DFT results

At the PET-OMat-S (machine-learned potential) level, ScVAsPO8 [Cm] shows a ScVP2O8–ScVAs2O8 mixing energy (C2/m endmembers as reference) of 7.909 meV/atom.